formula; symmetry; method; remark; result
Mn3FeAg2Al6; I4mm, No. 107; GGA-PBEsol; -; "formation energy referenced to the P4/mmm phases of Fe2AgAl3 and Mn2AgAl3 9.829 meV atom⁻¹; Poisson's ratio (Voigt–Reuss–Hill average) 0.312; longitudinal sound velocity vl (polycrystalline) 5.815 km s⁻¹; vt (polycrystal) 3.038 km s⁻¹; Debye temperature ΘD from the average sound velocity 424.8 K"
MnFeAgAl3; I4/mmm, No. 139; DFT-LDA; doubtful: it includes the strain energy of another functional's geometry; formation energy referenced to the P4/mmm phases of Fe2AgAl3 and Mn2AgAl3 10.42 meV atom⁻¹